First-principles data

Within SevenNet-0+D3(BJ) (machine-learned potential), In substituting for Zn in Sr2ZnTeO6 (C2/m) (1 in 4) is found to have a substitutional energy of -0.2 eV.

Germanium-site phosphorus in tetragonal Y4SiGeS2 (I-4m2) (substitution level 1/4) was studied in PET-MAD-S 1.6 (machine-learned potential), where its substitutional energy equals -1.8 eV.

Within r2SCAN meta-GGA, magnesium-site copper in tetragonal dicalcium magnesium disilicate (P-421m) (substitution level 1/4) is found to have a substitutional energy of 5.1 eV.

Strontium-site rhodium in orthorhombic distrontium cuprate (Immm) (substitution level 1/10) was studied in GGA-PBEsol (remark: doubtful: the cells may differ in a second way, such as a distortion that only some of them made, so their differences needn't come from the stated change), where its substitutional energy equals 6.1 eV.

Within MACE-MPA-0 (machine-learned potential), P substituting for O in Ca3SiO (Imma) (1 in 6) is found to have a substitutional energy of 5.5 eV.

Within r²SCAN+D3(BJ), zirconium-site hafnium in CdI2-type zirconium ditelluride (substitution level 1/9) is found to have a substitutional energy of 0.2 eV.

Within r2SCAN meta-GGA, a substitutional zirconium dopant in cubic gold (Im-3m) (substitution level 1/32) (remark: doubtful) is found to have a substitutional energy of -1.8 eV.

Niobium-site tungsten in rhombohedral Ti3NbN (R-3m) (substitution level 1/7) was studied in MS-B86bl (remark: doubtful: it includes the strain energy of another functional's geometry), where its substitutional energy equals 0.2 eV.

Within HSE06 hybrid DFT, tellurium-site iodine (5-fold site) in orthorhombic La4Te7 (Cmm2) (substitution level 1/21) (remark: doubtful) is found to have a substitutional energy of 0.3 eV.

Sulfur-site selenium (site 3 of 3) in hexagonal MgLa3AlS7 (P63) (substitution level 1/14) was studied in HSE06 hybrid DFT (remark: doubtful: it includes the strain energy of another functional's geometry), where its substitutional energy equals 0.4 eV.

Indium-site gallium in rhombohedral silver indium selenide (R-3m) (substitution level 1/7) was studied in OFR2 (remark: doubtful: it includes the strain energy of another functional's geometry), where its substitutional energy equals 0.4 eV.

Within PET-OMat-S+D3(BJ) (machine-learned potential), niobium-site titanium in monoclinic K2TaNbO6 (Cm) (substitution level 1/4) is found to have a substitutional energy of 0.3 eV.

Yttrium-site lutetium (14-fold site) in tetragonal Mg3Y4Ir (P4/mmm) (substitution level 1/16) was studied in MS-B86bl (remark: doubtful: it includes the strain energy of another functional's geometry), where its substitutional energy equals 0.1 eV.

Platinum-site silicon in CuAu-type NiPt (substitution level 1/16) was studied in PET-OMat-S (machine-learned potential), where its substitutional energy equals -1.2 eV.

Within GGA-PBEsol, oxygen-site nitrogen (site 1 of 4) in triclinic potassium plumbite (P-1) (substitution level 1/16) is found to have a substitutional energy of 5.0 eV.

Within r2SCAN meta-GGA, tungsten-site niobium (site 1 of 3) in orthorhombic W3Rh5 (Amm2) (substitution level 1/12) is found to have a substitutional energy of -0.8 eV.

Within r2SCAN meta-GGA, Zr substituting for Y in YRh2PtB (P2/m) (1 in 6) is found to have a substitutional energy of 0.9 eV.

Within MACE-MPA-0 (machine-learned potential), manganese-site titanium (12-fold site) in cubic Mn23C6 (Fm-3m) (substitution level 1/23) is found to have a substitutional energy of -0.3 eV.

Tin-site antimony in orthorhombic MgCd3Sn2O8 (Imm2) (substitution level 1/4) was studied in MACE-MPA-0 (machine-learned potential), where its substitutional energy equals 0.7 eV.

Within AM05, bismuth-site strontium in anti-ThCr2Si2-type La2BiO2 (substitution level 1/5) (remark: doubtful: it includes the strain energy of another functional's geometry) is found to have a substitutional energy of 1.4 eV.

Tin-site indium in cubic Zr6AuSn (Pm-3) (substitution level 1/4) was studied in r²SCAN+D3(BJ), where its substitutional energy equals 0.6 eV.

Within GGA-PBEsol, germanium-site iridium in tetragonal Zr3GeO8 (I-42m) (substitution level 1/4) is found to have a substitutional energy of 5.5 eV.

Within r2SCAN meta-GGA, indium-site lead (next to 3 As and 1 Sb) in trigonal In2Al6AsSb7 (P3m1) (substitution level 1/6) is found to have a substitutional energy of 1.2 eV.

Bismuth-site indium (9-fold site) in tetragonal La7Bi3N2 (I4/mmm) (substitution level 1/6) was studied in r2SCAN meta-GGA, where its substitutional energy equals 1.1 eV.